{"formula": "pristine (100) surface of TiN", "case": "reaction Ru(EtCp)(dmpd) → Ru(dmpd)* + EtCp* (Ru(EtCp)(dmpd) = (2,4-dimethylpentadienyl)(ethylcyclopentadienyl)ruthenium) at a full inhibitor layer of pyridine (bound by pyridine → C5H4N* + ½ H2; 4.5 per nm²), less one molecule per cell,, 1.78 nm² surface unit cell, gas-phase pressure of 10 Pa", "xc": "transition-state theory on r²SCAN+rVV10", "remark": "not checked against measurements; from a constrained structure, not a true saddle; with estimated vibrations", "log10 of the reaction probability per collision (250 °C)": -59.1}